Computed values

crystal  system  functional  remark  ¹¹⁵In quadrupolar coupling constant C_Q [MHz]
amorphous InGaZnO4 of low density (4.75 g/cm³)  In atom (bonded to 5 O at 2.04 to 2.27 Å), defect-free, quenched sample 3  LAK on r²SCAN geometries  such values missed their lab check, which had only other elements; a learned potential made the glass  -138